DFT results

formation of [Ta(C5HF6O2)(OH)4] from [TaO(OH)3(H2O)2] and C5H2F6O2 in aqueous solution with release of 2 H2O, ligand, in any protonation state: hexafluoroacetylacetonate by LC-ωPBE-D3(BJ)/SMD//B3LYP-D4 with no outer waters (remark: not checked against measurements, and ωB97M-V/SMD's mean absolute error on binding constants is 8.1 log units) → logarithmic equilibrium constant log K at 25 °C 9.8
solution-phase reaction H4SiO4 + [Hf(OH)6]²⁻ → H2O + [Hf(H3SiO4)(OH)5]²⁻ (solvent: water), ligand, in any protonation state: silicate by PBE0-D3(BJ)/SMD//B3LYP-D4 with 12 explicit outer waters (remark: not checked against measurements, and ωB97M-V/SMD's mean absolute error on binding constants is 1.8 log units; a structure keeps a stray imaginary mode) → logarithmic equilibrium constant log K at 25 °C 5.4
the aqueous equilibrium [Sb(OH)3] + H3PO4 + H2O ⇌ [Sb(H2PO4)(OH)2(H2O)2], ligand, in any protonation state: phosphate by DLPNO-CCSD(T)/CBS//B3LYP-D4 plus ωB97M-V/SMD solvation with no outer waters (remark: not checked against measurements, and ωB97M-V/SMD's mean absolute error on binding constants is 8.1 log units) → logarithmic equilibrium constant log K at 25 °C -0.4
the aqueous equilibrium [TiO(H2O)5]²⁺ + NH3 ⇌ [TiO(NH3)(H2O)4]²⁺ + H2O by ωB97M-V/C-PCM//B3LYP-D4 with no outer waters (remark: not checked against measurements, and ωB97M-V/SMD's mean absolute error on binding constants is 8.1 log units) → logarithmic equilibrium constant log K at 25 °C 6.3